Simulation summary

CoF₄Mn (space group Cmm2) by LDA+U -> largest spin moment on one atom 4.637 μB
GdS (space group Fm-3m), (110) surface, 5.9 Å film by r2SCAN (remark: not the ground state) -> largest spin moment on one atom 7.096 μB
(112̄0) As₂InTi surface (space group P3m1), 6.3 Å thick film by PBEsol -> largest spin moment on one atom 0.491 μB
SmOCl (space group P4/nmm), (100) surface, 3.9 Å film by r2SCAN (remark: doubtful: differences from other cells or methods may come from unequal k-meshes, smearings or other settings) -> largest spin moment on one atom 4.903 μB